Relaxed structures from a DFT study of interstitial Ni at the Ga core of the Lomer edge dislocation in GaAs (F-43m)

They can include metastable forms and reference structures, such as a clean host or a free molecule. Learned potentials proposed many of the starting structures, and made any amorphous part.

The defect in the dipole's cell (As280Ga280Ni), relaxed in r2SCAN:
561
Lattice="19.9079 -20.1493 -2.0116 19.9108 20.1493 1.9971 0 0 16.0337" pbc="T T T"
Ga 19.91 -18.008 -0.005
As 21.984 -16.561 -0.006
As 18.048 -16.507 -0.006
Ga 24.428 -12.283 -0.01
Ga 20.434 -12.244 -0.007
Ga 16.541 -12.134 -0.004
Ga 12.631 -11.972 -0.002
As 26.518 -10.901 -0.016
As 22.45 -10.811 -0.01
As 10.617 -10.666 0
As 14.636 -10.669 -0.003
As 18.527 -10.746 -0.005
Ga 8.633 -6.665 0.004
Ga 12.596 -6.66 0.001
Ga 16.492 -6.547 -0.003
Ga 20.369 -6.472 -0.009
Ga 24.382 -6.475 -0.013
Ga 28.47 -6.39 -0.016
Ga 32.579 -6.39 -0.018
As 10.612 -5.347 0.004
As 6.727 -5.213 0.005
As 14.496 -5.203 0.001
As 18.358 -5.032 -0.009
As 22.324 -5.03 -0.011
As 26.362 -4.982 -0.014
As 34.687 -4.983 -0.016
As 30.525 -4.864 -0.016
Ga 11.843 -1.126 0.046
Ga 5.462 -0.915 0.009
Ga 1.517 -0.75 0.001
Ga 15.723 -0.823 -0.021
Ga 19.717 -0.744 -0.012
Ga 23.743 -0.702 -0.011
Ga 37.309 -0.704 -0.014
Ga 27.826 -0.624 -0.012
Ga 33.226 -0.624 -0.014
Ga 9.36 -1.144 0.063
Ni 9.671 1.269 0.933
As 10.872 2.999 1.864
As 19.524 -19.408 2.001
Ga 18.281 -15.092 1.999
Ga 22.24 -15.141 2
As 20.317 -13.666 1.999
As 24.325 -13.726 2.002
As 16.47 -13.511 2.001
Ga 18.525 -9.35 1.998
Ga 22.452 -9.365 1.994
Ga 26.503 -9.408 1.987
Ga 10.617 -9.323 2.004
Ga 14.624 -9.322 2.001
As 8.608 -8.008 2.007
As 12.622 -8.004 2.003
As 16.573 -7.92 1.999
As 20.47 -7.896 1.995
As 24.468 -7.937 1.991
As 28.514 -7.889 1.987
Ga 10.604 -4.009 2.001
Ga 6.838 -3.863 2.014
Ga 14.375 -3.831 1.997
Ga 18.165 -3.621 1.996
Ga 22.138 -3.598 1.994
Ga 26.226 -3.526 1.991
Ga 34.82 -3.527 1.989
Ga 30.524 -3.369 1.989
As 8.777 -2.494 2.013
As 12.417 -2.479 2.008
As 5.082 -2.247 2.043
As 16.121 -2.207 1.994
As 20.06 -2.15 1.995
As 24.068 -2.121 1.993
As 36.977 -2.123 1.99
As 28.227 -2.027 1.992
As 32.821 -2.027 1.99
Ga 13.203 1.954 1.976
Ga 3.964 2.087 2.015
Ga 17.251 2.1 1.991
Ga 21.226 2.144 1.994
Ga 25.145 2.205 1.995
Ga 35.906 2.206 1.991
Ga 28.797 2.682 1.994
Ga 32.257 2.683 1.994
As 6.084 3.511 2.022
As 15.116 3.487 1.988
As 19.151 3.59 1.993
As 23.093 3.64 1.996
As 26.779 3.936 1.995
As 34.274 3.938 1.993
As 30.527 4.281 1.994
Ga 8.605 7.688 1.988
Ga 12.646 7.7 1.984
Ga 16.722 7.863 1.992
Ga 20.712 7.902 1.995
Ga 24.604 8.012 1.997
Ga 28.515 8.176 1.997
As 10.621 9.22 1.99
As 14.637 9.256 1.991
As 18.696 9.336 1.995
As 22.617 9.401 1.997
As 26.509 9.477 1.998
Ga 24.645 13.592 1.999
Ga 16.759 13.673 1.995
Ga 20.765 13.666 1.998
As 18.815 15.116 1.997
As 22.774 15.103 2
Ga 7.798 1.818 2.076
Ga 10.637 4.514 3.934
Ga 19.933 -18.005 4.004
As 22.024 -16.563 4.005
As 18.062 -16.508 4.004
Ga 24.421 -12.276 4.003
Ga 20.432 -12.242 4.003
Ga 16.54 -12.133 4.005
Ga 12.63 -11.971 4.006
As 26.518 -10.904 3.987
As 22.446 -10.806 4.001
As 10.616 -10.665 4.009
As 14.635 -10.668 4.006
As 18.525 -10.744 4.003
Ga 8.636 -6.667 4.012
Ga 12.595 -6.658 4.005
Ga 16.49 -6.547 4.001
Ga 20.368 -6.472 3.999
Ga 24.381 -6.475 3.995
Ga 28.47 -6.39 3.991
Ga 32.578 -6.391 3.989
As 10.611 -5.344 4.006
As 6.728 -5.219 4.018
As 14.495 -5.201 4
As 18.358 -5.033 4
As 22.324 -5.031 3.998
As 26.361 -4.982 3.994
As 34.686 -4.984 3.993
As 30.524 -4.863 3.992
Ga 9.374 -1.195 4.002
Ga 11.819 -1.185 4.002
Ga 1.502 -0.753 4.014
Ga 15.695 -0.816 4.002
Ga 19.708 -0.744 4
Ga 23.739 -0.702 3.998
Ga 37.303 -0.704 3.996
Ga 27.824 -0.624 3.997
Ga 33.223 -0.624 3.995
As 13.522 0.535 3.979
As 3.623 0.683 4.021
As 17.581 0.692 3.997
As 21.604 0.742 3.999
As 25.633 0.816 4
As 35.415 0.817 3.996
As 29.283 1.344 3.999
As 31.768 1.345 3.998
Ga 6.374 4.924 4.027
Ga 14.861 4.907 3.993
Ga 18.904 5.008 3.998
Ga 22.863 5.055 4
Ga 26.686 5.309 4
Ga 34.369 5.31 3.998
Ga 30.528 5.581 3.999
As 8.594 6.156 3.974
As 12.653 6.166 3.969
As 16.815 6.415 4
As 20.827 6.481 4.001
As 24.673 6.636 4.001
As 28.52 6.842 4.001
As 32.535 6.843 3.999
Ga 10.618 10.728 3.992
Ga 14.643 10.744 3.995
Ga 18.688 10.778 4
Ga 22.616 10.794 4.002
Ga 26.518 10.823 4.003
As 16.676 12.213 3.999
As 20.668 12.246 4.002
As 24.567 12.223 4.003
As 12.629 12.26 3.996
Ga 18.996 16.546 4.002
Ga 22.95 16.502 4.012
As 21.072 17.993 4.003
Ga 5.467 -0.865 4.066
As 7.613 0.466 4.087
As 19.542 -19.406 6.008
Ga 18.284 -15.09 6.008
Ga 22.247 -15.137 6.008
As 20.32 -13.666 6.008
As 24.337 -13.735 6.004
As 16.472 -13.51 6.01
Ga 22.45 -9.362 6.004
Ga 26.504 -9.409 5.993
Ga 10.618 -9.322 6.013
Ga 14.623 -9.32 6.01
Ga 18.524 -9.349 6.007
As 8.609 -8.007 6.017
As 12.622 -8 6.01
As 16.572 -7.919 6.006
As 20.469 -7.894 6.005
As 24.469 -7.937 5.998
As 28.514 -7.89 5.993
Ga 10.612 -4.01 6.01
Ga 6.845 -3.855 6.021
Ga 14.378 -3.841 6.005
Ga 18.166 -3.622 6.004
Ga 22.138 -3.599 6.002
Ga 26.226 -3.526 5.999
Ga 34.82 -3.527 5.998
Ga 30.523 -3.369 5.998
As 8.786 -2.495 6.01
As 12.431 -2.485 6.001
As 16.12 -2.211 6.002
As 20.059 -2.15 6.003
As 24.067 -2.122 6.002
As 36.977 -2.123 6
As 28.226 -2.028 6
As 32.82 -2.027 5.999
Ga 8.135 1.896 6.033
Ga 13.073 1.893 5.99
Ga 4.026 2.094 6.019
Ga 17.196 2.096 5.999
Ga 21.203 2.145 6.002
Ga 25.136 2.206 6.004
Ga 35.915 2.207 6
Ga 28.794 2.683 6.003
Ga 32.259 2.683 6.002
As 10.609 3.056 5.984
As 6.211 3.468 6.018
As 15.008 3.462 5.997
As 19.111 3.585 6.003
As 23.077 3.639 6.005
As 26.773 3.936 6.004
As 34.279 3.937 6.003
As 30.526 4.28 6.003
Ga 8.607 7.68 5.983
Ga 12.633 7.685 5.977
Ga 16.719 7.865 6.001
Ga 20.71 7.903 6.005
Ga 24.602 8.013 6.006
Ga 28.514 8.177 6.006
As 10.618 9.217 5.991
As 14.627 9.247 5.993
As 18.693 9.336 6.005
As 22.616 9.401 6.006
As 26.508 9.478 6.008
Ga 24.643 13.59 6.01
Ga 16.758 13.673 6.004
Ga 20.762 13.664 6.01
As 18.813 15.115 6.006
As 22.771 15.098 6.017
As 5.08 -2.248 6.054
Ga 19.942 -18.003 8.012
As 22.035 -16.563 8.011
As 18.068 -16.509 8.011
Ga 24.424 -12.281 8.006
Ga 20.432 -12.242 8.012
Ga 16.54 -12.131 8.014
Ga 12.631 -11.97 8.015
As 26.512 -10.895 8
As 22.448 -10.808 8.007
As 10.618 -10.662 8.018
As 14.634 -10.665 8.016
As 18.525 -10.743 8.013
Ga 8.637 -6.663 8.021
Ga 12.596 -6.658 8.016
Ga 16.492 -6.55 8.011
Ga 20.369 -6.472 8.009
Ga 24.384 -6.477 8.004
Ga 28.47 -6.392 8
Ga 32.578 -6.391 7.998
As 10.615 -5.342 8.017
As 6.729 -5.216 8.025
As 14.499 -5.206 8.011
As 18.358 -5.034 8.008
As 22.325 -5.032 8.006
As 26.362 -4.983 8.003
As 34.686 -4.984 8.001
As 30.524 -4.864 8
Ga 9.395 -1.231 8.022
Ga 11.831 -1.227 8.018
Ga 5.534 -0.827 8.033
Ga 15.689 -0.821 8.005
Ga 1.525 -0.747 8.02
Ga 19.702 -0.744 8.007
Ga 23.736 -0.701 8.006
Ga 37.313 -0.702 8.003
Ga 27.823 -0.624 8.005
Ga 33.227 -0.623 8.003
As 7.732 0.522 8.035
As 13.493 0.527 8.003
As 3.661 0.692 8.024
As 17.567 0.695 8.005
As 21.596 0.744 8.007
As 25.629 0.816 8.008
As 35.423 0.818 8.004
As 29.283 1.344 8.007
As 31.77 1.345 8.006
Ga 10.614 4.611 7.977
Ga 6.391 4.911 8.017
Ga 14.839 4.904 7.998
Ga 18.893 5.009 8.006
Ga 22.858 5.056 8.009
Ga 26.684 5.31 8.009
Ga 34.37 5.311 8.007
Ga 30.528 5.581 8.008
As 8.58 6.196 8
As 12.652 6.195 7.99
As 16.801 6.409 8.003
As 20.821 6.48 8.009
As 24.67 6.636 8.01
As 28.519 6.843 8.01
As 32.535 6.844 8.008
Ga 10.617 10.727 7.998
Ga 14.639 10.74 7.998
Ga 18.687 10.779 8.01
Ga 22.615 10.794 8.012
Ga 26.52 10.824 8.012
As 16.673 12.211 8.005
As 20.667 12.245 8.014
As 24.567 12.222 8.014
As 12.627 12.259 8.003
Ga 18.996 16.547 8.011
Ga 22.951 16.502 8.028
As 21.072 17.992 8.016
As 19.546 -19.405 10.016
Ga 18.287 -15.091 10.015
Ga 22.252 -15.14 10.016
As 20.323 -13.668 10.015
As 24.338 -13.733 10.01
As 16.474 -13.511 10.017
Ga 22.453 -9.365 10.011
Ga 26.504 -9.408 10.008
Ga 10.619 -9.319 10.023
Ga 14.621 -9.317 10.02
Ga 18.522 -9.347 10.017
As 8.613 -8.001 10.028
As 12.621 -7.995 10.025
As 16.57 -7.914 10.021
As 20.47 -7.897 10.012
As 24.469 -7.937 10.009
As 28.514 -7.888 10.005
Ga 10.615 -4.016 10.027
Ga 6.849 -3.856 10.03
Ga 14.386 -3.851 10.02
Ga 18.167 -3.622 10.011
Ga 22.138 -3.6 10.01
Ga 26.227 -3.527 10.008
Ga 34.824 -3.527 10.006
Ga 30.525 -3.37 10.006
As 8.791 -2.498 10.034
As 12.44 -2.5 10.026
As 5.113 -2.217 10.035
As 16.119 -2.211 10.009
As 20.058 -2.149 10.011
As 24.067 -2.121 10.01
As 36.984 -2.122 10.007
As 28.227 -2.028 10.008
As 32.824 -2.028 10.007
Ga 8.18 1.915 10.02
Ga 13.061 1.911 10.001
Ga 4.045 2.101 10.024
Ga 17.191 2.098 10.007
Ga 21.201 2.145 10.01
Ga 25.135 2.206 10.012
Ga 35.919 2.207 10.008
Ga 28.795 2.682 10.011
Ga 32.261 2.683 10.01
As 10.62 3.096 9.989
As 6.232 3.469 10.02
As 15.004 3.467 10.005
As 19.108 3.585 10.01
As 23.076 3.638 10.012
As 26.774 3.935 10.012
As 34.281 3.937 10.01
As 30.527 4.28 10.011
Ga 8.602 7.704 10.007
Ga 12.636 7.703 9.997
Ga 16.715 7.861 10.006
Ga 20.711 7.903 10.013
Ga 24.604 8.014 10.015
Ga 28.516 8.178 10.014
As 10.618 9.228 10.005
As 14.631 9.255 10.004
As 18.691 9.333 10.011
As 22.617 9.402 10.016
As 26.509 9.479 10.017
Ga 24.647 13.591 10.019
Ga 16.759 13.674 10.009
Ga 20.765 13.666 10.02
As 18.815 15.116 10.014
As 22.774 15.1 10.029
Ga 19.94 -18.005 12.02
As 22.036 -16.567 12.021
As 18.068 -16.509 12.019
Ga 24.428 -12.283 12.016
Ga 20.434 -12.242 12.018
Ga 16.541 -12.132 12.021
Ga 12.631 -11.971 12.023
As 26.519 -10.901 12.013
As 22.451 -10.81 12.016
As 10.618 -10.664 12.025
As 14.635 -10.667 12.022
As 18.527 -10.744 12.02
Ga 8.641 -6.658 12.034
Ga 12.593 -6.651 12.031
Ga 16.487 -6.544 12.028
Ga 20.37 -6.474 12.015
Ga 24.382 -6.476 12.013
Ga 28.471 -6.39 12.01
Ga 32.58 -6.39 12.007
As 10.614 -5.329 12.044
As 6.741 -5.201 12.045
As 14.494 -5.195 12.037
As 18.359 -5.035 12.015
As 22.325 -5.031 12.014
As 26.362 -4.983 12.012
As 34.689 -4.983 12.009
As 30.525 -4.864 12.01
Ga 9.405 -1.213 12.033
Ga 11.839 -1.22 12.03
Ga 5.545 -0.814 12.03
Ga 15.693 -0.818 12.01
Ga 1.529 -0.746 12.028
Ga 19.705 -0.744 12.014
Ga 23.738 -0.701 12.014
Ga 37.316 -0.702 12.011
Ga 27.825 -0.624 12.013
Ga 33.229 -0.623 12.011
As 7.745 0.541 12.024
As 13.5 0.533 12.005
As 3.665 0.696 12.028
As 17.571 0.696 12.011
As 21.598 0.744 12.014
As 25.631 0.816 12.015
As 35.425 0.818 12.011
As 29.285 1.343 12.015
As 31.772 1.345 12.014
Ga 10.627 4.616 11.996
Ga 6.396 4.92 12.017
Ga 14.844 4.91 12.007
Ga 18.896 5.009 12.013
Ga 22.86 5.055 12.016
Ga 26.686 5.309 12.016
Ga 34.372 5.311 12.014
Ga 30.529 5.581 12.015
As 8.587 6.2 12.011
As 12.66 6.205 12.003
As 16.806 6.411 12.011
As 20.823 6.479 12.016
As 24.672 6.635 12.017
As 28.521 6.842 12.017
As 32.536 6.843 12.016
Ga 10.618 10.731 12.013
Ga 14.646 10.751 12.006
Ga 18.689 10.777 12.014
Ga 22.621 10.797 12.021
Ga 26.524 10.827 12.022
As 16.679 12.216 12.012
As 20.669 12.242 12.018
As 24.574 12.228 12.027
As 12.629 12.262 12.013
Ga 19.003 16.548 12.019
Ga 22.973 16.523 12.025
As 21.084 17.998 12.021
As 19.534 -19.409 14.022
Ga 18.284 -15.092 14.023
Ga 22.248 -15.14 14.023
As 20.321 -13.667 14.022
As 24.342 -13.737 14.019
As 16.473 -13.511 14.024
Ga 18.525 -9.35 14.025
Ga 22.453 -9.365 14.02
Ga 26.503 -9.407 14.015
Ga 10.617 -9.322 14.03
Ga 14.623 -9.322 14.027
As 8.609 -8.007 14.033
As 12.622 -8.002 14.03
As 16.573 -7.92 14.027
As 20.471 -7.896 14.021
As 24.469 -7.937 14.017
As 28.515 -7.889 14.014
Ga 14.369 -3.824 14.043
Ga 18.17 -3.625 14.016
Ga 22.139 -3.599 14.018
Ga 26.227 -3.526 14.016
Ga 34.823 -3.527 14.014
Ga 30.525 -3.369 14.014
As 5.089 -2.24 14.011
As 16.127 -2.212 14.013
As 20.061 -2.151 14.018
As 24.069 -2.122 14.018
As 36.981 -2.123 14.014
As 28.228 -2.028 14.017
As 32.823 -2.027 14.015
Ga 8.171 1.938 14.014
Ga 13.087 1.907 14.011
Ga 4.044 2.094 14.034
Ga 17.204 2.097 14.016
Ga 21.207 2.144 14.019
Ga 25.139 2.205 14.02
Ga 35.919 2.207 14.016
Ga 28.796 2.682 14.019
Ga 32.261 2.683 14.018
As 10.636 3.087 14.002
As 6.224 3.479 14.02
As 15.02 3.471 14.011
As 19.117 3.586 14.017
As 23.08 3.638 14.02
As 26.776 3.935 14.02
As 34.282 3.937 14.018
As 30.529 4.28 14.019
Ga 8.609 7.69 14.028
Ga 12.656 7.721 14.002
Ga 16.725 7.867 14.013
Ga 20.714 7.903 14.019
Ga 24.605 8.013 14.021
Ga 28.517 8.177 14.022
As 10.622 9.226 14.017
As 14.645 9.267 14.008
As 18.698 9.337 14.018
As 22.619 9.401 14.022
As 26.51 9.478 14.023
Ga 24.657 13.601 14.033
Ga 16.761 13.673 14.019
Ga 20.767 13.665 14.02
As 18.818 15.116 14.022
As 22.777 15.1 14.019
Ga 10.615 -3.99 14.052
Ga 6.868 -3.829 14.05
As 12.422 -2.453 14.069
As 8.809 -2.446 14.073
As 13.573 0.548 16.02
As 7.571 0.557 15.976
As 3.652 0.683 16.037
As 17.596 0.694 16.019
As 21.61 0.743 16.022
As 25.635 0.816 16.024
As 35.42 0.817 16.019
As 29.285 1.343 16.023
As 31.771 1.345 16.022
Ga 10.707 4.612 15.997
Ga 6.4 4.908 16.027
Ga 14.874 4.914 16.014
Ga 18.91 5.009 16.021
Ga 22.866 5.055 16.025
Ga 26.688 5.309 16.024
Ga 34.371 5.31 16.023
Ga 30.53 5.58 16.024
As 8.611 6.169 16.03
As 12.697 6.224 15.997
As 16.826 6.419 16.016
As 20.832 6.482 16.023
As 24.676 6.636 16.025
As 28.522 6.842 16.025
As 32.537 6.843 16.023
Ga 10.62 10.73 16.022
Ga 14.644 10.746 16.02
Ga 18.69 10.778 16.024
Ga 22.616 10.793 16.026
Ga 26.52 10.822 16.028
As 16.678 12.214 16.024
As 20.67 12.246 16.026
As 24.568 12.222 16.029
As 12.63 12.262 16.023
Ga 19.001 16.547 16.026
Ga 22.958 16.503 16.022
As 21.08 17.994 16.027
